Formula; Space group; Case; Theory; Calculated electronic band gap [eV]
CuIrSnSe4; Imma; -; r2SCAN; 0.49
TaNb5N6; R3; -; r2SCAN; 0.00
GaScO3; R3m; -; HSE06; 3.70
PdB; Cmcm; -; r2SCAN; 0.00
Cu4AgSn; C2/m; -; r2SCAN; 0.00
CH4N2O; P21212; -; optB88-vdW; 5.22
Pb6S2SeTe3; C2/m; +1.5% biaxial strain in the (001) plane; LAK; 1.24
C12H8N2Te4; P-1; at 2 GPa; LDA; 0.00
UFe2P2; P4/nmm; +0.5% biaxial strain in the (001) plane; MS1; 0.00
ZnInPSe; R3m; -; CAM-B3LYP; 4.28
BaYNaSe3; Cmcm; on the lattice of BaYAgSe3; PBEsol; 1.32
LiRuSi2O6; R3; -; SOGGA; 0.00